{"compound": "K₃N₃Re", "space_group": "Cmcm", "method": "HSE06", "calculated electronic band gap [eV]": 0.00}
{"compound": "molybdenum disulfide", "space_group": "C2/m", "method": "PBE", "magnetic moment [μB/atom]": 0.00}
{"compound": "Eu₂LiSi₃", "space_group": "C2/m", "method": "r2SCAN", "formation energy [eV per atom]": -0.58}
{"compound": "Sr4Co2Fe2O11", "space_group": "Pmm2", "method": "r2SCAN", "crystal density [g/cm³]": 5.51, "E_compound − E_competing phases [meV per atom]": 68, "cohesive energy of the solid [eV per atom]": 5.17}
{"compound": "O₅Pb₃Si", "space_group": "P-1", "method": "PBE", "calculated lowest direct bandgap [eV]": 2.34}
{"compound": "Pd₃Sb", "space_group": "Fm-3m", "method": "r2SCAN", "magnetic moment [μB/atom]": 0.00}
{"compound": "AuCu3-type MgPd₃", "method": "r2SCAN", "V/N [Å³ per atom]": 15.2}
{"compound": "RuSb₂Te", "space_group": "P-1", "method": "r2SCAN", "magnetic moment [μB/atom]": 0.00}
{"compound": "tungsten carbide", "space_group": "P6₃/mmc", "method": "r2SCAN", "formation energy [eV per atom]": 0.06, "lab value": "WC (hexagonal, P-6m2): formation enthalpy -9.1 kcal/mol"}
{"compound": "B₃Na₂Si", "space_group": "R-3m", "method": "PBE", "magnetic moment [μB/atom]": 0.00}
{"compound": "F₅OV₂", "space_group": "P4cc", "method": "r2SCAN+rVV10", "formation energy [eV per atom]": -3.14}
{"compound": "Mn3InB", "space_group": "Pm-3m", "method": "r2SCAN", "V/N [Å³ per atom]": 14.2}